Within DFT (r2SCAN), the (010) surface of In2AlSb3 (space group Imm2) (13.5 Å film) is found to have an electron affinity (EA) of 3.77 eV.